First-principles data

| Formula | Symmetry | System | Functional | Remark | Result | experiment |
|---|---|---|---|---|---|---|
| chalcopyrite magnesium silicon phosphide | - | Re(Mg) center, 6.25% Re-doped | DFT-HSE06 | doubtful | calculated maximum bandgap in the neighbourhood of the Fermi energy 0.624 eV; calculated electronic gap between occupied and empty levels 0.624 eV | undoped MgSiP2 (chalcopyrite, I-42d): band gap 2.03 eV (298 K, pseudodirect, E perpendicular to c, photoconductivity) |
| ordered TlCl0.6Br0.4 | C2/m | - | PET-OMat-S (machine-learned potential) | - | shear modulus (VRH average) 5.56 GPa; E_Hill 14.74 GPa; ν_VRH 0.325; longitudinal wave speed c_L in a polycrystal 1.917 km s⁻¹; transverse acoustic velocity v_T in polycrystalline form 0.977 km s⁻¹; Debye characteristic temperature from elastic data 98.08 K | - |
| stannite Cu2GeMnSe4 | - | Ag(Cu) center, sublattice concentration 1/8 | PBEsol+DMFT | - | largest screened d-shell local moment in the paramagnetic phase 4.387 μB; maximum equal-time d-shell moment 4.439 μB | - |
| Ir3Zn7 | C2/m | - | SevenNet-l3i5 (machine-learned potential) | - | enthalpy of formation -0.24 eV atom⁻¹ | - |
| CoIr4 | I4/m | - | BEEF-vdW | - | calculated band gap 0.00 eV | - |
| ordered Ba0.25Sr0.75O2 | Immm | - | PBEsol+D3 | doubtful | harmonic mean of the directional hole effective masses 2.624 m0 | - |
| CoNi5Ti6 | C2/m | - | DFT-r2SCAN | doubtful: the cell and its end members may not have kept one structure | excess enthalpy over a mechanical mixture of Immm TiCo and Immm TiNi 0.805 meV/atom | - |
| GeSiSrZn2 | I4mm | - | N12 | doubtful: it includes the strain energy of another functional's geometry | enthalpy of formation -0.30 eV atom⁻¹ | - |
| ZrMo3S5Te3 | P3m1 | - | DFT-r2SCAN | - | mean density of states in a window of roughly ±0.4 eV centred on E_F 0.202 states/eV per atom; degree of spin polarisation around E_F 27.49 %; highest spin moment of any atom 0.330 μB | - |
| ordered Cd0.25Zn0.75S0.75Se0.25 | Cm | - | PET-OMat-S (machine-learned potential) | - | shear modulus (VRH average) 26.02 GPa; E_Hill 68.27 GPa; ν_VRH 0.312; longitudinal wave speed c_L in a polycrystal 4.615 km s⁻¹; transverse acoustic velocity v_T in polycrystalline form 2.414 km s⁻¹; Debye characteristic temperature from elastic data 284.8 K | - |
| RuCo2NiAl4 | P4/mmm | - | DFT-PBEsol | - | atomic volume 11.9 Å3/atom | - |
| Ni2Ti13 | P-1 | - | PET-OMat-S (machine-learned potential) | without LO-TO splitting | highest Γ-point phonon frequency 276 1/cm | - |
| Ti2Al | I4/mmm | - | DFT-HSE06 | - | mean density of states in a window of roughly ±0.4 eV centred on E_F 0.479 states/eV per atom | - |
| S4Sc4Se | P-1 | - | MACE-MPA-0 (machine-learned potential) | - | atomic volume 20.4 Å3/atom | - |
| (110) AsBiIn2 surface | I-42d | 4.6 Å thick film | PBEsol+D3 | - | ionisation energy 4.76 eV | - |
| Fe4ZnGaC2 | P-6m2 | neutral Zn vacancy, 32-atom cell, from the pure elements | MACE-MPA-0 (machine-learned potential) | - | ΔE_f 1.52 eV | - |
| ordered HfS0.75Se1.25 | Pm | P(Se) center (site 2 of 5), sublattice concentration 1/10 | HSE06+D3(BJ) | - | calculated electronic gap between occupied and empty levels 0.000 eV | - |
| Ag2GaS4Sr | - | (100) film, around 10 Å in thickness, indices relative to the ordered structure's axes, outermost S exchanged for O | DFT-r2SCAN | - | mean density of states in a window of roughly ±0.2 eV centred on E_F 0.393 states/eV per atom | - |
| Co2Cu9Sb | P-3m1 | - | MACE-MPA-0 (machine-learned potential) | not the ground state | K_0 121 GPa | - |
| Cu2Ni3Sn2 | Cm | - | MACE-MPA-0 (machine-learned potential) | - | K_0 90 GPa | - |
| (100) As2CaFeNi surface | I-4m2 | 4.0 Å thick film | DFT-PBEsol | not the ground state; doubtful: this method may have relaxed the cell to another structure than the given one | surface energy γ 1.09 J m-2 | - |
| (110) PdTi5 surface | P4/mmm | 8.2 Å thick film | DFT-HSE06 | - | work function 3.77 eV | - |
| Zn3CdGe4N8 | P1 | - | SevenNet-0 (machine-learned potential) | - | atomic volume 12.2 Å3/atom | - |
| (100) ordered Mg0.2Hg0.4Zn0.4Se surface | I-4m2 | 6.2 Å thick film | MACE-MPA-0 (machine-learned potential) | - | surface energy γ 0.27 J m-2 | - |
| AgCo4Ta | F-43m | v(Co)⁰ center, 24 atoms per supercell | DFT-PBEsol | - | average outward movement of the atoms coordinating the defect site -0.064 Å; maximum host-atom displacement Δr_max 0.072 Å | - |
| AsGa4In4N7 | Pm | - | SCAN | - | mean density of states in a window of roughly ±0.4 eV centred on E_F 0.056 states/eV per atom | - |
| C2Sc3 | P-3m1 | - | v2-sregTM | - | mean density of states in a window of roughly ±0.4 eV centred on E_F 0.419 states/eV per atom | - |
| copper(III) fluoride | Im-3 | Cd(Cu) center, sublattice concentration 1/8 | DFT (LDA) | doubtful: it includes the strain energy of another functional's geometry | substitution energy -0.87 eV | - |
| CaCl6CsMn | C2 | - | DFT-PBEsol | - | atomic volume 32.3 Å3/atom | - |
| HfNAt | Pmmn | - | HSE06+D3 | - | calculated band gap 1.93 eV | - |
| Mg2ScSbO6 | R3 | neutral Sb-on-Mg antisite (site 2 of 2), 40-atom cell | DFT (LDA) | - | calculated maximum bandgap in the neighbourhood of the Fermi energy 2.092 eV; calculated electronic gap between occupied and empty levels 0.000 eV | - |
| CdZn3Se4 | Amm2 | Sb substituting for Se (next to 2 Cd and 2 Zn), 1 in 16 | r2SCAN+D4 | doubtful: it includes the strain energy of another functional's geometry | substitution energy 2.71 eV | - |